Calculated properties

[optB88-vdW//rev-vdW-DF2] reaction TaH3Cp2(g) + 2 SiH3N(CH3)2(g) → TaSi2(s) + 2 CpH(g) + 2 CH3NCH2(g) + 9/2 H2(g) (remark: this method missed its lab check, putting depositions too far uphill): reaction energy from total electronic energies = 2.68 eV, Gibbs free energy of reaction at 200 °C and 1 bar partial pressure of each gas = -1.16 eV, Gibbs free energy of reaction at 300 °C and 1 bar partial pressure of each gas = -1.87 eV, Gibbs free energy of reaction at 400 °C and 1 bar partial pressure of each gas = -2.58 eV
[r2SCAN+rVV10//rev-vdW-DF2] the reaction Mo(C6H6)2(g) + 4 SiH2I2(g) → MoSi2(s) + 2 C6H6(g) + 2 SiI4(g) + 4 H2(g) (remark: this method missed its lab check, putting depositions too far uphill): reaction energy from total electronic energies = -3.19 eV, Gibbs free energy of reaction at 200 °C and 1 bar partial pressure of each gas = -4.62 eV, Gibbs free energy of reaction at 300 °C and 1 bar partial pressure of each gas = -4.89 eV, Gibbs free energy of reaction at 400 °C and 1 bar partial pressure of each gas = -5.18 eV
[PBEsol ΔSCF on r2SCAN+rVV10 geometries] clean anatase TiO₂(101), C atom (in C4H12HfN2; bonded to 3 H and N; one of 4 alike) of the adsorbed product of the step Hf(NMe2)3* → Hf(NMe2)2* + NMe2* (earlier: Hf(NMe2)4 dissociates at its bond to NMe2), coverage 0.86 per nm² (remark: its lab check passed, but had no case like this; the product may have lower forms): EB(C 1s) (adsorbate-free surface E_vac = 0, calibrated to one experimental line) = 290.50 eV
[PBEsol] La segregant at the N-terminated Cu(111)/TiN(111) coincidence interface, one solute atom per 0.66 nm², matched at 4:3 surface cells, rotated by 30°, TiN strained by -2.4% and -2.4% (remark: the same calculation in r2SCAN missed its lab check; an idealized interface, with no sites tried inside the TiN; may depend strongly on the coverage; the two sides sheared, so it depends on the coverage): Rice-Wang strengthening energy per solute atom (positive = strengthening, negative = embrittling), solute remaining on the TiN surface = -5.48 eV